DFT results

formula; system; method; remark; result
diamond cubic Si; Y_{i}, charge +1, spin 1, about C3v symmetry, nucleus: Si with 4 Si at 2.35 to 2.36 Å, 5.99 Å from the atom with the most spin, mean of 3 alike; r²SCAN on HSE06 geometries; "the ground state is unsure; the isotropic part lacks core polarization"; "A_iso(²⁹Si) -10.6 MHz; anisotropic ²⁹Si hyperfine constant b (A∥ = a + 2b) -0.20 MHz"
ZnMe2 adsorbed on bare wurtzite ZnO(10-10); coverage 0.75 per nm², reacted: split into ZnCH3 (on O) and CH3 (on Zn), 1 Zn-C bond opened; r²SCAN+rVV10; "not checked against measurements; other products may be lower"; energy of reactive adsorption from the gas phase, negative for exothermic adsorption -1.46 eV